formula	case	method	remark	r_min(Ni-Ni) within the cluster [angstrom]	shortest interatomic distance to H in the surface [angstrom]	net Bader charge of the cluster [e]	μ_spin(cluster), Hirshfeld [μB]	cluster–support adhesion energy, E_adh (gas-phase cluster fixed in the adsorbed geometry as reference, positive for binding) [eV]
Ni_3 cluster on α-cristobalite SiO2(101) (2.4 OSiMe3/nm², 2.4 OH/nm²)	most favorable stacked or standing-up configuration	r²SCAN+rVV10	may include a change of the surface itself; an atom lies within the surface	2.19	1.81	0.25	2.1	2.29